DFT results

gas-phase reaction Si(CH3)3(OCH3) + SiH(NH2)3 → SiH(CH3)3 + Si(NH2)3(OCH3), second reactant: a molecular model of a hydride on nitride; surface modeled: silicon nitride by PW6B95-D3(BJ)//ωB97X-D3(BJ) (remark: not checked against measurements) → activation enthalpy at 298 K (from separated reactants, singlet path) 98.7 kJ/mol
initially bare amorphous InGaZnO4, after adsorbing 12.0 HBr per nm², 1.16 nm² cell by r2SCAN+rVV10 (remark: a rebuilt layer, which a real surface needn't reach; from a provisional projection; one patch of a glass that a learned potential made) → mean ICOHP of the intact back bonds to O before the modification (lifted surface Ga bonded to 1 Br of the added atoms) -5.90 eV, mean ICOHP of the intact back bonds to O after the modification (lifted surface Ga bonded to 1 Br of the added atoms) -5.51 eV
amorphous mixed oxide of indium, gallium and zinc in the atomic proportions 2:1:2, Zn atom (bonded to 4 O; to 5 O without the defect; 3.54 Å from the defect) at an O vacancy holding one H (charge -1; as H on metal; the missing O was bonded to 2 In, 1 Ga and 1 Zn; nearest metals Zn at 1.9 Å, In at 2.0 Å, In at 2.5 Å, Ga at 2.6 Å and Zn at 3.2 Å) by HSE06 on r2SCAN geometries (remark: such values missed their lab check; a learned potential made the glass; metals trap two of the electrons, and in HSE06 such forms are almost never as stable as charge +1) → quadrupole coupling C_Q of ⁶⁷Zn 26.6 MHz
adsorbed Si2Cl6 on clean CoSi2(111) with a Si–Co–Si triple layer as the outermost layer, coverage 0.91 per nm², reacted: split into Si2Cl5 (on Co) and Cl (on Co and Si), 1 Si-Cl bond opened by rev-vdW-DF2 (remark: not checked against measurements; other products may be lower) → reactive adsorption energy from the gas (negative if exothermic) -1.41 eV
step in which adsorbed CHCHCHCHCCHC and adsorbed O react to give adsorbed CCHCHCHCCHC and adsorbed OH on Ir(111) by harmonic transition-state theory on r2SCAN+rVV10//rev-vdW-DF2 (remark: the same calculation in rev-vdW-DF2 missed its lab check on barriers) → log10 of the forward rate constant in s⁻¹ (200 °C, per site at unit coverages) -3.8, log10 of the forward rate constant in s⁻¹ (300 °C, per site at unit coverages) -0.8, log10 of the forward rate constant in s⁻¹ (400 °C, per site at unit coverages) 1.3, log10 of the backward rate constant in s⁻¹ (300 °C, per site at unit coverages) -0.7
the gas-phase oxidative addition RhCl(CO) + HI → RhHClI(CO) by transition-state theory with Eckart tunneling on CCSD(T)//ωB97X-D3(BJ) (remark: the same calculation in ωB97M-V missed its lab check on rates; needs a change of spin, so may be far slower; overstated, as the saddle lies below the reactants; may be far slower at low pressure; its basis overbinds saddles with such heavy atoms, so the barrier is probably too low) → log10 of the rate constant in cm³ molecule⁻¹ s⁻¹ (100 °C, singlet path, high-pressure limit) -9.6, log10 of the rate constant in cm³ molecule⁻¹ s⁻¹ (200 °C, singlet path, high-pressure limit) -9.5, log10 of the rate constant in cm³ molecule⁻¹ s⁻¹ (300 °C, singlet path, high-pressure limit) -9.5, log10 of the rate constant in cm³ molecule⁻¹ s⁻¹ (400 °C, singlet path, high-pressure limit) -9.5
V-for-W substitution in 2% biaxially tensile-strained freestanding monolayer 2H-WSe2 by r2SCAN+rVV10 (remark: depends on the cell's size; such values missed their lab check) → transition level above valence band (+1/0) -0.20 eV, transition level below conduction band (+1/0) 1.65 eV, transition level relative to the vacuum level (+1/0) -5.64 eV
bulk GaF3 (R-3c), etch reaction GaF3(s) + 3 HNMe2(g) → Ga(NMe2)3(g) + 3 HF(g) by HSE06-D3(BJ)//r2SCAN+rVV10 (remark: only r2SCAN+rVV10 has a lab check's verdict) → overall reaction energy per atom removed 3.89 eV
clean stepped Si(001)-2×1 with rebonded SB steps, reaction SiH3Cl(g) → SiH2Cl* + H* (dissociative adsorption) at two neighbouring rebonded atoms at a step's foot (bare Si and bare Si), 4.73 nm² supercell by rev-vdW-DF2//r2SCAN+rVV10 (remark: r2SCAN+rVV10 missed its lab check on barriers; the steps were kept buckled, though a level form with spins is lower in some methods) → activation barrier (from the adsorbed state) 0.15 eV, transition-state energy (relative to the separated reactants) -0.31 eV, overall barrier (largest rise from any state to a later one) 0.15 eV
intermediate complex in the ligand exchange NbBr5 + AlH3 → NbHBr4 + AlH2Br in the gas phase, 2S+1 = 1, both reactant-side and product-side bonds present by ωB97X-D3(BJ) → entropy at 298 K and 1 bar relative to the separated reactants -147.7 J/(mol K), Nb-Al distance (additional bond between the two reactants) 3.11 Å, Nb-Al Mayer bond order (additional bond between the two reactants) 0.24, total Hirshfeld charge on the first reactant's atoms 0.11 e
free-standing ZrO2 slab (parent phase: monoclinic P21/c, orientation: (011), cation layers: 8), under -3% biaxial strain, clean surfaces by r2SCAN+rVV10 (remark: this method missed its lab check) → change from the bulk in the spacing between cation layers 1 and 2 (counted from the surface, mean of both faces) -6.5 %, change from the bulk in the spacing between cation layers 2 and 3 (counted from the surface, mean of both faces) -0.2 %, change from the bulk in the spacing between cation layers 3 and 4 (counted from the surface, mean of both faces) 1.3 %, change from the bulk in the spacing between cation layers 4 and 5 (counted from the surface, mean of both faces) -0.2 %
gas-phase dissociative electron attachment e⁻ + GaMe3(CO) → GaMe2(CO) + CH3⁻ by PBE0-D3(BJ)//ωB97X-D3(BJ) (remark: not checked against measurements) → thermochemical threshold energy at 0 K 2.78 eV
monoclinic HfO2 (P21/c), Na on Hf's site, net spin 1 μB at charge -2 and 0 μB at charge -3 by DD-r2SCAN (remark: one charge is never the lowest (negative U)) → mass-weighted displacement ΔQ between the charge states (-2/-3) 3.54 amu^½ Å, largest displacement of an atom between the charge states (-2/-3) 0.25 Å
clean (0001) facet of Ru, reaction SiH3(NiPr2) → SiH2(NiPr2)* + H* (SiH3(NiPr2) = (diisopropylamino)silane), 1.01 nm² supercell, gas pressure 10 Pa by transition-state theory on optB88-vdW//r2SCAN+rVV10 (remark: r2SCAN+rVV10 missed its lab check on sticking probabilities; a lower, reacted state exists; an upper limit; no saddle was found) → log10 of the reaction probability per collision (250 °C) 0.0
(0001) surface of β-Si3N4 with NH2 and NH coverages of 6.0 and 6.0 nm⁻², N atom (in Cl2H3HfN2; bonded to 2 H, N and Hf) of the adsorbed product of the step N-HfCl3* + N2H4 → N-HfCl2(NHNH2)* + HCl (earlier: HfCl4 binds at N-H and loses Cl as HCl), θ = 0.67 nm⁻² by r2SCAN+rVV10 (remark: the product may have lower forms) → shortest bond length N-H 1.01 Å, longest bond length N-H 1.02 Å, bond length N-N 1.44 Å, bond length N-Hf 2.30 Å, height above the adsorbate-free surface's top heavy atom 2.6 Å
amorphous In-Zn oxide (In:Zn = 1:2), O atom (neighbours Zn at 2.05 Å (which has 4 O), In at 2.12 Å (5 O), In at 2.12 Å (6 O), Zn at 2.16 Å (5 O); 2.39 Å from the defect) at an O vacancy holding two H (charge +1; as two H on metals; the missing O was bonded to 2 In and 2 Zn; nearest metals Zn at 1.9 Å, In at 2.1 Å, In at 2.3 Å, Zn at 3.0 Å and Zn at 3.4 Å) by LAK on r2SCAN geometries (remark: a learned potential made the glass; this form is never the stable one in HSE06) → isotropic ¹⁷O hyperfine coupling -32.4 MHz, principal ¹⁷O hyperfine value (smallest in size) -16.6 MHz, principal ¹⁷O hyperfine value (middle in size) -16.8 MHz, principal ¹⁷O hyperfine value (largest in size) -63.7 MHz